Computed values

compound	system	method	remark	result
Si vacancy with added H near the interface of nitrided SiO2 on 4H-SiC(11-20)	2.2 Å into the 4H-SiC from interface 1	HISS	one site in one model; the same calculation in HSE06 missed its lab check	thermodynamic transition level ε(-1/-2) relative to the 4H-SiC valence band maximum 2.66 eV; thermodynamic transition level ε(-2/-3) relative to the 4H-SiC valence band maximum 3.32 eV
Ta(CH3O)4(HCHO) + OH abstraction channel of the gas-phase O + Ta(CH3O)5 reaction	-	r²SCAN-D4//ωB97X-D3(BJ)	the same calculation in ωB97M-V missed its lab check on activation energies; the saddle lies below the separated products	Δ‡H at 298 K (triplet PES, referenced to separated reactants) -111.2 kJ mol⁻¹
Si-Si bond cleavage in SiH2(SiH3)-SiH3 (a cluster model of silicon) by F⁻ in aqueous solution	no extra explicit H2O, [etchant] = 1 M, associative mechanism	ωB97M-V/SMD//B3LYP-D4	this method missed its lab check; with so few waters the separated reactants lie too high, so the etchant seems too reactive	ΔG of the adduct intermediate with respect to the separate reactants at 25 °C -26.7 kJ mol⁻¹; G(product complex) − G(separated reactants) at 25 °C 13.7 kJ mol⁻¹
amorphous mixed oxide of indium, gallium and zinc in the atomic proportions 5:1:6	In atom (with a share of the trapped electrons; neighbours O at 2.13, 2.27, 2.27, 2.28 and 2.37 Å; nearest metal Zn at 2.94 Å; 2.2 Å from the defect) at an O vacancy (charge 0; the missing O was bonded to 3 In; nearest metals In at 1.5 Å, In at 2.2 Å, In at 2.6 Å, In at 3.5 Å and Zn at 3.5 Å)	HSE06 ΔSCF on r²SCAN geometries	not checked against measurements; a learned potential made the glass; includes a lasting rearrangement of the glass	In 3d XPS binding energy shift vs. the mean over In atoms in the defect-free film -0.15 eV